Calculated properties

triclinic C28H22CuN8O6 (space group No. 2)
functional: r²SCAN+rVV10
elastic constant (C24): -1.8 GPa
elastic constant (C25): -2.7 GPa
elastic constant (C26): 4.2 GPa
elastic constant (C34): 6.0 GPa
elastic constant (C35): -16.6 GPa
elastic constant (C36): 2.7 GPa

orthorhombic Ba2SnSbSe5 (space group No. 36)
functional: hybrid DFT (HSE06)
calculated band gap with spin-orbit coupling: 0.00 eV